First-principles data

optB86b-vdW on r2SCAN geometries gives dissolved Cr in ZrSi2 in Cmcm (rich limits set by the pure elements or spontaneous vacancies, ignoring other compounds) (remark: the same calculation in r2SCAN missed its lab check; may not be converged with the cell's size; this route is in doubt) an equilibrium activation energy Q for diffusion via Zr vacancies in the Zr-rich limit, measured from its lowest-energy site of 9.84 eV and an equilibrium E$_a$ for Zr-vacancy-assisted diffusion from the ground-state site, Si-rich of 5.82 eV. optB86b-vdW on r2SCAN geometries predicts that dissolved La in ZrN in Fm-3m (rich limits set by the pure elements or spontaneous vacancies, ignoring other compounds) (remark: the same calculation in r2SCAN missed its lab check) has an equilibrium activation energy Q for diffusion via Zr vacancies in the Zr-rich limit, measured from its lowest-energy site of 7.02 eV and an equilibrium E$_a$ for Zr-vacancy-assisted diffusion from the ground-state site, N-rich of 4.20 eV. optB86b-vdW on r2SCAN geometries gives dissolved Nb in ZrC in Fm-3m (rich limits set by the pure elements or spontaneous vacancies, ignoring other compounds) (remark: the same calculation in r2SCAN missed its lab check; this route is in doubt) an equilibrium activation energy Q for diffusion via Zr vacancies in the Zr-rich limit, measured from its lowest-energy site of 12.63 eV and an equilibrium E$_a$ for Zr-vacancy-assisted diffusion from the ground-state site, C-rich of 11.45 eV.